First-principles data

Task: estimate the r²SCAN result for the (001) surface of PtP2O6 [Pmna] (ending in half a plane of O over 2 O and PtP2, from the bulk band edges).
Answer: E_vac − E_CBM 4.92 eV